r2SCAN+U run on La18Ni12O41 in No. 8 finished: mean atomic volume = 13 Å3/atom
r2SCAN run on In3Mg3Rh2Ru in No. 189 finished: mean atomic volume = 18 Å3/atom
r2SCAN run on Ag3CmS3 in R-3 finished: mean atomic volume = 22 Å3/atom
r2SCAN run on Lu3Ni6Si2 in No. 229 finished: mean atomic volume = 14 Å3/atom